1. gaseous Mo(OMe)3⁺, singlet, cation of: trimethoxomolybdenum: ωB97X-D3(BJ) (remark: a ground state's spin is unsure) Mo-O distance (center to ligand) 1.765 Å, O-Mo-O angle 120 degrees
2. reaction intermediate for cleavage of the Mo–O bond in MoO2(OH)-OMoO2OH (MoO3 cluster model) by H2SO4 in aqueous solution, 3 further explicit waters, etchant at 1 mol/L, its parts already together, a path on which the metal first binds the new group; at this point: with the bond whole and a new group other than water on the metal: B3LYP-D4/C-PCM Mo-O distance (bond to the leaving group) 1.908 Å
3. gaseous Mo(O)H⁻, quintet, anion of: hydridooxomolybdenum: ωB97X-D3(BJ) (remark: a ground state's spin is unsure) Mo-O distance 1.721 Å, Mo-H distance 1.800 Å, H-Mo-O angle 120 degrees
4. gas-phase reaction MoF6 + Si(OH)(NH2)3 → Mo(OSi(NH2)3)F5 + HF, second reactant: a molecular model of a silanol on nitride; surface modeled: silicon nitride: ωB97X-D3(BJ) Mo-O distance (new bond in the first product) 1.77 Å, Mo-O Mayer bond order (new bond in the first product) 1.20, Hirshfeld charge on the Mo in the first product 1.10 e, H-F distance (new bond in the second product) 0.93 Å, H-F Mayer bond order (new bond in the second product) 0.97
5. gaseous MoOBr⁻, triplet, anion of: bromooxomolybdenum: ωB97X-D3(BJ) (remark: a ground state's spin is unsure) Mo-O distance 1.684 Å, Mo-Br distance 2.489 Å, Br-Mo-O angle 134 degrees
6. gaseous MoOF, name: fluorooxomolybdenum: ωB97X-D3(BJ) Mo-O distance 1.663 Å, Mo-F distance 1.887 Å, F-Mo-O angle 140 degrees
7. gaseous Mo(O)EtCl, name: chloro(ethyl)oxomolybdenum: ωB97X-D3(BJ) (remark: a ground state's spin is unsure) Mo-O distance 1.641 Å, Mo-C distance (center to ligand) 2.105 Å, Mo-Cl distance 2.275 Å, C-Mo-Cl angle 114 degrees, C-Mo-O angle 108 degrees, Cl-Mo-O angle 124 degrees
8. gas-phase reaction MoOF4 + Si(OOH)(OSiH3)3 → MoO(OOSi(OSiH3)3)F3 + HF, second reactant: a molecular model of a hydroperoxide; surface modeled: silica: ωB97X-D3(BJ) (remark: the new group bends back onto the metal, which a surface may not allow) Mo-O distance (new bond in the first product) 1.93 Å, Mo-O Mayer bond order (new bond in the first product) 0.85, Hirshfeld charge on the Mo in the first product 1.00 e
9. gaseous MoO2Cl2(NMe3): PBE0-D3(BJ) Mo-O distance (centre to ligand) 1.673 Å, shortest Mo-Cl distance (centre to ligand) 2.284 Å, longest Mo-Cl distance (centre to ligand) 2.326 Å, Mo-N distance (centre to ligand) 2.369 Å, intrinsic atomic orbital charge on the central Mo 1.58 e, Bader charge on the central Mo 2.52 e
10. gaseous MoO(NMe2)2, name: bis(dimethylamido)oxomolybdenum: ωB97X-D3(BJ) Mo-O distance 1.660 Å, Mo-N distance (center to ligand) 1.919 Å, N-Mo-N angle 126 degrees, N-Mo-O angle 117 degrees
11. gaseous MoO2Et2: PBE0-D3(BJ) Mo-O distance (centre to ligand) 1.676 Å, Mo-C distance (centre to ligand) 2.105 Å, intrinsic atomic orbital charge on the central Mo 1.60 e, Bader charge on the central Mo 2.33 e
12. gas-phase reaction Mo(MeCp)(CO)2(NO) + Si(OH)4 → Mo(OSi(OH)3)(CO)2(NO) + MeCpH, second reactant: a molecular model of a silanol, in a model with no Si-H; surface modeled: silica; MeCpH: 1-methylcyclopentadiene: ωB97X-D3(BJ) (remark: the new group bends back onto the metal, which a surface may not allow) Mo-O distance (new bond in the first product) 2.05 Å, Mo-O Mayer bond order (new bond in the first product) 0.55, Hirshfeld charge on the Mo in the first product 0.50 e
13. gaseous MoO(NH2)2⁻, doublet, anion of: diamidooxomolybdenum: ωB97X-D3(BJ) Mo-O distance 1.694 Å, Mo-N distance (center to ligand) 2.019 Å, N-Mo-N angle 118 degrees, N-Mo-O angle 121 degrees
14. gas-phase reaction MoO2Br2 + Si(OH)2(OSiH3)2 → MoO2(OSi(OH)(OSiH3)2)Br + HBr, second reactant: a molecular model of a geminal silanol; surface modeled: silica: ωB97X-D3(BJ) Mo-O distance (new bond in the first product) 1.85 Å, Mo-O Mayer bond order (new bond in the first product) 0.88, Hirshfeld charge on the Mo in the first product 0.92 e, H-Br distance (new bond in the second product) 1.42 Å, H-Br Mayer bond order (new bond in the second product) 0.99
15. gaseous MoO2Cl(NH2)⁺, doublet, cation of: amidochlorodioxomolybdenum: ωB97X-D3(BJ) Mo-O distance (center to ligand) 1.645 Å, Mo-Cl distance 2.205 Å, Mo-N distance 2.146 Å, Cl-Mo-N angle 112 degrees, Cl-Mo-O angle 113 degrees, N-Mo-O angle 105 degrees
16. gaseous MoOCl4⁺, doublet, cation of: tetrachlorooxomolybdenum: ωB97X-D3(BJ) Mo-O distance 1.616 Å, shortest Mo-Cl distance (center to ligand) 2.181 Å, longest Mo-Cl distance (center to ligand) 2.371 Å, smallest Cl-Mo-Cl angle 63 degrees, largest Cl-Mo-Cl angle 143 degrees, smallest Cl-Mo-O angle 104 degrees